LAK gives Cd₃S₂Te (space group P6₃mc, No. 186) (remark: doubtful: it includes the strain energy of another functional's geometry) an E_form of -0.78 eV atom⁻¹.
rVV10+SOC predicts that Re₃S₃Se₂Te (space group P3m1, No. 156) has a density of electronic states g(E) within roughly 0.2 eV on either side of the Fermi level of 0.885 states/eV per atom, a largest local magnetic moment (spin contribution) of 0.392 μB and a largest orbital moment magnitude on any atom of 0.169 μB.
DFT (PBEsol) predicts that W₃Ti₂C₂N₃ (space group P6̄m2, No. 187) has an elastic constant C33 of 773.8 GPa, an elastic constant C44 of 152.4 GPa, a Poisson's ratio (Voigt–Reuss–Hill average) of 0.260, a vL (polycrystal) of 7.094 km/s, a vt (polycrystal) of 4.040 km/s and an elastic-constant Debye temperature TD of 619.7 K.
WC predicts that Al₃RuFe₂ (space group P4/mmm, No. 123) has a density of electronic states g(E) within roughly 0.2 eV on either side of the Fermi level of 0.934 states/eV per atom, a degree of spin polarisation around EF of -50.15 % and a largest local magnetic moment (spin contribution) of 0.761 μB.
DFT (r2SCAN) gives BeMn₃Ta₂ (space group R3̄m, No. 166) (remark: without LO-TO splitting) a maximum zone-center phonon frequency (no LO-TO splitting) of 607 cm^-1.
DFT (r2SCAN) gives Au₂ScLuO₆ (space group P2/m, No. 10) (remark: doubtful) a lowest zone-centre optic mode frequency (negative when imaginary) of 54.44 cm^-1.
hybrid DFT (HSE06) gives Sr₂NF (space group R3̄m, No. 166) (in the unit cell of Ba₂NF) a calculated electronic band gap of 1.97 eV.
SG4 gives LuRhH6 (space group R-3m) a B0 of 91 GPa.
MEAM (force field) gives Ni₇Mn (space group Fm3̄m, No. 225) ((001) in-plane biaxial strain of -2.25%) a strain energy per atom of 8.564 meV atom⁻¹ and an average of the two in-plane principal stresses (tension taken as positive) of -5.740 GPa.
hybrid DFT (HSE06) predicts that ZnNi₇ (space group Fm3̄m, No. 225) (remark: without LO-TO splitting) has a maximum zone-center phonon frequency (no LO-TO splitting) of 281 cm^-1.
mTASK predicts that Na2AcYSe4 (space group P2/m) has an average electron effective mass of 0.58 m_0.
DFT (PBEsol) gives Ba2Au2Sn (space group Immm) (-1.5% biaxial strain in the (100) plane) an average volume per atom of 28.6 Å3/atom.
DFT (r2SCAN) gives BiLi₃Te₄ (space group Cmmm, No. 65) an E_form of -0.60 eV atom⁻¹.
DFT (r2SCAN) predicts that Y₃CuSi₂Al₃ (space group P6̄2m, No. 189) (in the unit cell of Y₃CuGa₂Al₃) has a mean nearest-neighbor separation of 2.737 Å and a ⟨d⟩ from the Si site to its 9 NNs of 2.904 Å.
DFT (r2SCAN) gives GaLaSe₂ (space group P2₁, No. 4) a vt (polycrystal) of 2.350 km/s and an elastic-constant Debye temperature TD of 264.7 K.
optB88-vdW predicts that Al₃Hf₄ (space group P6/mmm, No. 191) has an E_form of -0.39 eV atom⁻¹.
DFT (r2SCAN) gives CdCaK₂Sb₂ (space group P4̄m2, No. 115) (uniaxial strain ∥ [100]: +2.4%) an average volume per atom of 35.3 Å3/atom.
WC gives BiNiSc (space group F4̄3m, No. 216) (in the unit cell of YNiBi) a largest local magnetic moment (spin contribution) of 0.000 μB.
hybrid DFT (HSE06) gives NiFeMn₂ (space group Pmm2, No. 25) (at 2 GPa) an average volume per atom of 10.0 Å3/atom.
hybrid DFT (HSE06) predicts that GaCuSeTe (space group I2₁2₁2₁, No. 24) has an average volume per atom of 24.9 Å3/atom.
DFT (r2SCAN) predicts that Bi₂Cs₂O₅ (space group P1, No. 1) (remark: doubtful: this method may have relaxed the cell to another structure than the given one) has an average electron effective mass of 2.08 m_0.
WC predicts that Cu3Ti (space group Fm-3m) has a density of electronic states g(E) within roughly 0.2 eV on either side of the Fermi level of 0.717 states/eV per atom, a ⟨vF⟩ of 3.329 10⁵ m/s, a GH of 55.22 GPa, an isotropic Young's modulus in the Voigt–Reuss–Hill (VRH) scheme of 149.4 GPa, an elastic constant C11 of 290.1 GPa and an elastic constant C12 of 50.82 GPa.
DFT (r2SCAN) gives Cu₂AuMg (space group I4̄m2, No. 119) a density ρ of 10.05 g/cm³, a mean nearest-neighbor separation of 2.728 Å, a unit cell dimension a of 3.858 Å, a lattice parameter c of 7.730 Å and a ⟨d⟩ from the Au site to its 12 NNs of 2.730 Å.
hybrid DFT (HSE06) predicts that PtSrBaBr (space group P2₁/m, No. 11) has a lowest zone-centre optic mode frequency (negative when imaginary) of 43.56 cm^-1.